First-principles data

Within HSE06 hybrid DFT, a fluorine atom occupying a tellurium lattice site (F_Te) in Bi3SbTe6 (R-3m) (an ordered alloy, on the 3a site with 6 Bi neighbours at a mean 3.26 Å) is found to have a distance from the F atom to its nearest neighbour, Bi (charge +1) of 2.49 Å, a displacement of the F atom from the lattice site (charge +1) of 1.20 Å, a distance from the F atom to its nearest neighbour, Bi (charge -1) of 2.56 Å and a displacement of the F atom from the lattice site (charge -1) of 1.31 Å.